Simulation summary

r2SCAN gives Mg2 O4 Ru1 (P4_122) a density of 4.69 g/cc and a cohesive energy of 5.19 eV per atom.